First-principles data

compound, case, method, remark, net Mo atom uptake per ALD cycle at 100 °C [atoms/nm²], net Mo atom uptake per ALD cycle at 200 °C [atoms/nm²], net Mo atom uptake per ALD cycle at 300 °C [atoms/nm²], net Mo atom uptake per ALD cycle at 400 °C [atoms/nm²]
"two-step (AB) thermal ALD of Mo on single-crystal Mo(321), A = MoO₂Cl₂, B = H₂", "doses: 10 Pa for 2 s then 100 Pa for 10 s, with 5 s purges", a mean-field microkinetic model on rev-vdW-DF2 (worse than guessing on published processes), "this model missed its lab check; every site acts as a step edge in the model; saturation is unsure, as dense layers rebuild the surface; no growth of Mo, with solid MoO2 favoured; that may be false, as this functional puts deposition too far uphill", 0.00, 0.00, 0.00, 0.037